Computed values

harmonic transition-state theory on optB88-vdW//rev-vdW-DF2 predicts that Ru–CH$_2$C(CH)CH$_2$ bond cleavage in adsorbed Ru(CH$_2$C(CH)CH$_2$) on Ru(10$\bar{1}$5), with both fragments staying adsorbed (remark: the same calculation in rev-vdW-DF2 missed its lab check on barriers; the barrier may be too low, as DFT didn't follow the whole path) has a log10 of the forward rate constant in s⁻¹ (200 °C) of 7.0, a log10 of the forward rate constant in s⁻¹ (300 °C) of 8.1, a log10 of the forward rate constant in s⁻¹ (400 °C) of 8.8 and a log10 of the backward rate constant in s⁻¹ (300 °C, per site at unit coverages) of 6.7.
harmonic transition-state theory on r²SCAN+rVV10//rev-vdW-DF2 predicts that the reaction Mo(PF3)6* → Mo(PF3)5* + PF3* on Mo(110) (remark: the same calculation in rev-vdW-DF2 missed its lab check on barriers; only an estimate, as no saddle converged; a reactant or product has no intact minimum; further bonds break past the saddle) has a log10 of the forward rate constant in s⁻¹ (200 °C) of 2.8, a log10 of the forward rate constant in s⁻¹ (300 °C) of 4.5, a log10 of the forward rate constant in s⁻¹ (400 °C) of 5.6 and a log10 of the reaction probability per collision from the gas (300 °C) of -8.5.
harmonic transition-state theory on rev-vdW-DF2 gives O$_2$* → 2 O* on EtCp-precovered Ir(111) (1.2 EtCp/nm²) (1.61 nm² of surface per periodic cell) (remark: this method missed its lab check on clean surfaces' barriers) a log10 of the forward rate constant in s⁻¹ (200 °C) of 10.4, a log10 of the forward rate constant in s⁻¹ (300 °C) of 10.9, a log10 of the forward rate constant in s⁻¹ (400 °C) of 11.2 and a log10 of the backward rate constant in s⁻¹ (300 °C, per site at unit coverages) of -7.9.
harmonic transition-state theory on optB88-vdW//rev-vdW-DF2 gives the dissociation step *RhCl(CO)$_2$ → *RhCl(CO) + *CO on O/Rh(111) with 6.0 O atoms per nm² already on the surface (1.01 nm² of surface per periodic cell) (remark: the same calculation in rev-vdW-DF2 missed its lab check on clean surfaces' barriers; the barrier may be too high, as the path starts above the reactants' lowest state; may be too fast, as any rise to the separated fragments isn't counted) a log10 of the forward rate constant in s⁻¹ (200 °C) of 8.2, a log10 of the forward rate constant in s⁻¹ (300 °C) of 9.0, a log10 of the forward rate constant in s⁻¹ (400 °C) of 9.5 and a log10 of the reaction probability per collision from the gas (300 °C, if the layer doesn't block it) of 0.0.